First-principles data

Na2MnF6 (space group P-31m, No. 162), AFM, alternating (0001) planes
functional: r²SCAN
net magnetization: 0.0 μ_B/atom

Pu4BiSb3 (space group Pm-3m, No. 221)
functional: HSE
net magnetization: 2.5 μ_B/atom

Fe5Al3 (space group Im-3m, No. 229), +2% (001) biaxial strain
functional: HSE
net magnetization: 1.6 μ_B/atom

UFeGa (space group P-62m, No. 189)
functional: r²SCAN
remark: doubtful
net magnetization: 0.2 μ_B/atom

MnTeS2 (space group R-3m), +2% biaxial strain in the (0001) plane
functional: LDA
net magnetization: 0.5 μ_B/atom

Rb2NaFeBr6 (space group Fm-3m)
functional: GGA-PBEsol
remark: not the ground state
net magnetization: 0.5 μ_B/atom

MnFe5Ni2 (space group P42/mmc)
functional: SOGGA
net magnetization: 2.2 μ_B/atom

NbCu7 (space group Fm-3m, No. 225)
functional: TM
net magnetization: 0.2 μ_B/atom

TlCdCrBr6 (space group P312, No. 149)
functional: CAM-B3LYP
net magnetization: 0.3 μ_B/atom

Tl2MnSnTe4 (space group I-42m), +2% biaxial strain in the (001) plane, other dimensions held
functional: GGA-PBEsol
net magnetization: 0.0 μ_B/atom

Ta4ZrFe5 (space group P4/mmm, No. 123), under 6 GPa
functional: WC
net magnetization: 0.4 μ_B/atom

ScNi2TaO6 (space group R3)
functional: AM05+SOC
net magnetization: 0.0 μ_B/atom

Ba2SrFeSe6 (space group I4/m, No. 87)
functional: r²SCAN
net magnetization: 0.4 μ_B/atom

Mn2Co3Al (space group Cmmm, No. 65), [001] axis strained uniaxially by -0.5%
functional: GGA-PBEsol
net magnetization: 1.3 μ_B/atom

Ba2FeNbO6 (space group P4/mmm), started as Cm
functional: LAK
net magnetization: 0.5 μ_B/atom

cubic perovskite BaPuO3
functional: HISS
net magnetization: 0.8 μ_B/atom